hydroxylated monoclinic HfO2(-111) surface (2.3 terminal OH/nm², 2.3 bridging OH/nm²), Hf atom (in C4H13HfN2O; bonded to O and 2 N, and to 2 O of the surface) of the adsorbed product of the step O-Hf(NMe2)3* + H2O → O-Hf(NMe2)2(OH)* + HNMe2 (earlier: Hf(NMe2)4 binds at O-H and loses NMe2 as HNMe2), 0.76 nm⁻² coverage by PBEsol ΔSCF on r2SCAN+rVV10 geometries (remark: its lab check passed, but had no case like this; its calibration, in a metal, may not carry over; the product may have lower forms; less sure for a transition metal in a compound) -> core-level Hf 4f7/2 binding energy (from the vacuum level of the adsorbate-free surface, calibrated to one measured line) 20.62 eV
MoO2(HBr)(NH2)Br adsorbed on Mo/N-terminated β-Mo2N(001) by rev-vdW-DF2 (remark: some starts fell apart, so it may be short-lived) -> net Bader charge on the adsorbate -1.37 e, work function change on adsorption (one adsorbate per 1.08 nm²) -0.27 eV, highest harmonic wavenumber of the adsorbate 3447 cm-1
HfO2/nitrided SiO2 bilayer on a (001)-oriented silicon substrate, O atom (bonded to 1 Si at 1.61 Å and 2 Hf at 2.17 to 2.21 Å; 0.5 Å into the amorphous HfO2 from the SiO2/HfO2 interface nearest the channel's lower face) in a stack by HSE06 hybrid DFT (remark: one small model of the interface) -> intrinsic-atomic-orbital (IAO) charge of O (ground state) -0.85 e
isolated neutral Zn–Sr atom pair, lowest electronic state found, interaction energy divided by the bare nuclear Coulomb repulsion by scalar-relativistic r2SCAN (remark: not checked against measurements) -> screening function (0.25 Å apart) 0.176, screening function (0.3 Å apart) 0.136, screening function (0.35 Å apart) 0.106, screening function (0.4 Å apart) 0.0847, screening function (0.45 Å apart) 0.0680, screening function (0.5 Å apart) 0.0552
gas-phase dissociative electron attachment e⁻ + CH2NMe2 → CH3N(CH)CH3 + H⁻, parent molecule: dimethylaminomethyl radical by r2SCAN-D4//ωB97X-D3(BJ) (remark: not checked against measurements) -> thermochemical threshold energy at 0 K 2.52 eV
a-InGaZnO (In:Ga:Zn = 1:1:2), Zn atom (bonded to 4 O at 1.92 to 2.05 Å), quenched structure 1, no defects by r2SCAN meta-GGA (remark: such values missed their lab check; a learned potential made the glass) -> quadrupole coupling C_Q of ⁶⁷Zn 31.5 MHz, field-gradient asymmetry η 0.11
In2O3 in the amorphous phase, In atom (bonded to 5 O and 1 H; to 6 O without the defect; 2.20 Å from the defect) at an O vacancy holding one H (charge +1; as H on metal; the missing O was bonded to 3 In; nearest metals In at 2.1 Å, In at 2.3 Å, In at 3.1 Å, In at 3.7 Å and In at 3.9 Å) by LAK on r2SCAN geometries (remark: such values missed their lab check, which had only other elements; a learned potential made the glass; includes a lasting rearrangement of the glass; the sign means little, as η is near 1) -> quadrupole coupling C_Q of ¹¹⁵In -164 MHz
Cu in the Σ = 5 (310) symmetric tilt boundary of fcc Al, tilt axis [001], at interstitial sites, 0.99 atoms nm⁻² of solute by LAK + Landauer transport (remark: the same calculation in r2SCAN missed its lab check on pure metals' clean boundaries; may not be converged) -> specific resistance added to the clean boundary's -0.003 fΩ m², specific resistance 0.348 fΩ m², mean electron reflection probability 32.9 %, Landauer conductance per area 0.9457 ×10¹⁵ S/m²